Relaxed structures from a DFT study of Ti on Al's site next to Y on Al's site in AlN (P63mc)

They can include metastable forms, forms that only their symmetry keeps from distorting, and reference structures, such as a clean host or a free molecule. Many lattices were held, and may come from another functional. Learned potentials proposed many of the starting structures, and made any amorphous part.

A supercell with the defect (78 Al, 80 N, 1 Ti and 1 Y atoms, charge -1, net moment 2 μB), relaxed in HSE06:
160
Lattice="-12.4285 0 0 6.2142 -5.3817 9.9579 -1.5536 13.4542 0" pbc="T T T"
Al -12.422 1.794 0.004
Al -9.319 1.796 0.006
Al -6.216 1.802 0.021
Al -7.771 4.49 0.001
Al -12.424 7.179 0.016
Al -6.217 7.177 0.001
Al -3.109 7.173 -0.001
Al -1.553 9.866 0.012
Al -6.213 12.548 0.023
Al -10.879 9.869 0.066
N -10.888 -0.881 1.878
N -7.748 -0.884 1.88
N -4.662 -0.916 1.921
N -1.562 -0.895 1.894
N -9.319 1.792 1.904
N -6.223 1.808 1.915
N -3.094 1.802 1.907
N 0.002 1.798 1.902
N -10.873 4.473 1.895
N -7.767 4.483 1.898
N -4.663 4.487 1.898
N -1.553 4.475 1.89
N -9.317 7.152 1.879
N -6.218 7.174 1.9
N -3.116 7.17 1.891
N -0.003 7.162 1.912
N -7.757 9.87 1.879
N -4.668 9.866 1.886
N -1.567 9.868 1.908
N -10.884 9.864 2.007
Al -10.878 0.904 2.495
Al -7.762 0.903 2.501
Al -4.658 0.897 2.46
Al -1.553 0.901 2.486
Al -9.317 3.585 2.491
Al -6.213 3.593 2.496
Al -3.11 3.586 2.485
Al -0.002 3.588 2.489
Al -10.864 6.268 2.478
Al -7.767 6.271 2.499
Al -4.666 6.277 2.492
Al -1.571 6.261 2.476
Al -9.275 8.935 2.491
Al -6.215 8.97 2.492
Al -3.129 8.963 2.475
Al -10.875 11.724 2.492
Al -7.775 11.652 2.499
Al -4.66 11.655 2.493
Al -1.554 11.674 2.475
Al -0.05 8.941 2.553
N -9.318 -1.552 4.336
N -9.129 8.85 4.334
N -6.221 -1.799 4.399
N -3.106 -1.793 4.394
N -0.007 -1.759 4.362
N -7.741 0.941 4.392
N -4.662 0.893 4.378
N -1.561 0.909 4.387
N 1.533 0.942 4.392
N -9.311 3.581 4.388
N -6.201 3.593 4.393
N -3.126 3.572 4.384
N -0.009 3.596 4.391
N -7.744 6.237 4.396
N -1.613 6.212 4.358
N -4.666 6.274 4.391
N 1.577 6.251 4.363
N -0.211 8.842 4.449
N -6.19 8.963 4.382
N -3.176 8.955 4.356
Ti -10.855 9.884 4.693
Al -0.039 7.043 4.931
Al -1.675 9.899 4.933
Al -4.666 -0.896 4.973
Al -1.562 -0.88 4.978
Al 1.544 -0.852 4.983
Al -7.753 -0.846 4.995
Al -9.316 1.79 4.979
Al -6.196 1.809 4.98
Al -3.12 1.788 4.974
Al -0.013 1.807 4.98
Al -7.756 4.465 4.987
Al -4.66 4.489 4.982
Al -1.581 4.451 4.984
Al 1.562 4.466 4.978
Al -9.293 7.143 4.984
Al -6.215 7.174 4.979
Al -3.114 7.174 4.968
Al -7.734 9.85 4.993
Al -4.679 9.868 4.985
N -0.256 -3.425 6.788
N 0.005 6.852 6.783
N -6.143 -3.584 6.884
N -3.151 -3.579 6.88
N 3.385 -3.422 6.853
N -4.661 -0.887 6.875
N 1.548 -0.89 6.888
N -7.714 -0.822 6.889
N -1.594 -0.837 6.875
N -6.196 1.824 6.886
N -3.129 1.797 6.881
N -0.005 1.789 6.879
N 3.118 1.781 6.883
N -1.591 4.414 6.884
N 1.586 4.413 6.876
N -7.758 4.475 6.891
N -4.66 4.494 6.885
N -9.321 7.163 6.891
N -6.208 7.168 6.889
N -3.097 7.181 6.881
Y 0.032 8.978 7.239
Al -6.209 -1.793 7.46
Al -3.115 -1.785 7.461
Al -0.054 -1.727 7.462
Al 3.171 -1.732 7.454
Al -7.742 0.93 7.479
Al -4.667 0.894 7.47
Al -1.571 0.926 7.468
Al 1.554 0.901 7.468
Al -6.201 3.602 7.489
Al -3.137 3.57 7.488
Al 0 3.576 7.461
Al 3.128 3.561 7.476
Al -1.572 6.198 7.46
Al 1.581 6.193 7.461
Al -7.764 6.272 7.473
Al -4.654 6.277 7.48
Al -9.247 8.995 7.457
Al -6.205 8.963 7.482
Al -3.168 8.994 7.465
N -4.652 -4.486 9.377
N -1.555 -4.479 9.364
N 4.682 -4.49 9.375
N -6.211 -1.795 9.366
N -3.106 -1.792 9.366
N -0.005 -1.784 9.367
N 3.112 -1.77 9.373
N -4.665 0.894 9.371
N -1.555 0.904 9.366
N 1.55 0.904 9.368
N 4.668 0.911 9.379
N -6.205 3.595 9.396
N -3.124 3.589 9.395
N -0.001 3.585 9.36
N 3.113 3.585 9.375
N -7.766 6.273 9.371
N -4.656 6.271 9.388
N -1.553 6.272 9.357
N 1.555 6.27 9.364
N 1.555 -4.486 9.502
Al 3.123 -3.577 9.957
Al -4.661 -0.902 9.955
Al 1.555 -0.894 9.952
Al 4.667 -0.893 9.952
Al -3.11 1.786 9.957
Al -1.552 4.483 9.954
Al 1.551 4.48 9.954
Al -6.216 7.179 9.954
Al -3.095 7.182 9.95
Al 3.105 7.177 9.951
